When a (001) film of MgHf4N5 (about 9 Å thick ({100} on the underlying cubic axes), with Ca for the outermost Mg) is calculated with rev-vdW-DF2, the E_vac − EF is 1.86 eV.

When Zn7S3Te3Se (Cm) is calculated with Stillinger-Weber (force field), the speed of sound (shear waves, polycrystal) is 2.607 km s⁻¹ and the Debye characteristic temperature from elastic data is 301.7 K.

When the (110) face of NbMo (Fd-3m) (9.0 Å thin film) is calculated with DFT (PBEsol), the γ_surf is 2.77 J m⁻².

When TiNb3Ir4Co4 (Imm2) is calculated with SevenNet-0 (machine-learned potential), the E_f is -0.36 eV per atom.

When the (100) surface of Co2NiAl5 (I4mm) (4.0 Å film) is calculated with hybrid DFT (HSE06) (remark: doubtful: it includes the strain energy of another functional's geometry), the γ_surf is 1.56 J m⁻².

When HfSn3S4Se4 (P3m1) is calculated with revPBE0, the calculated width of the largest electronic gap close to EF is 2.153 eV and the calculated E_LUMO − E_HOMO is 2.153 eV.

When TiPtNiZn (I-4m2) is calculated with SevenNet-0 (machine-learned potential) (remark: doubtful: it relaxed to a cell whose proportions differ from the given one's by over 8%), the bulk modulus B is 161 GPa.

We ran BEEF-vdW on the (110) surface of FeRhAl2 (P4/mmm) (6.2 Å film) and found that its calculated energy gap is 0.00 eV.

We ran PBEsol+DMFT on FeCoP4 (P2/m) and found that its largest paramagnetic-state d-shell local moment at long times is 0.322 μ_B and its largest equal-time local magnetic moment of any d shell is 1.588 μ_B.

We ran hybrid DFT (HSE06) on arsenic incorporated on the phosphorus sublattice in monoclinic lithium barium phosphate (substitution level 1/6) and found that its a is 5.171 Å, its cell length b is 8.907 Å, its unit-cell edge length c is 8.719 Å, its mean distance between the dopant and its 4 nearest neighbours is 1.678 Å and its volume change per atom is 1.521 %.

When mercury incorporated on the boron sublattice in cubic boron arsenide (substitution level 1/16) is calculated with DFT (r2SCAN), the a is 4.867 Å, the mean distance between the dopant and its 4 nearest neighbours is 2.433 Å and the volume change per atom is 5.155 %.

When Cu2O (cuprite, Pn-3m) is measured, the work function is 4.84 eV (300 K, approximate). We ran BEEF-vdW on the (101) face of cuprous oxide (Cu2O) (P43212) (3.5 Å thin film) and found that its E_vac − EF is 5.08 eV.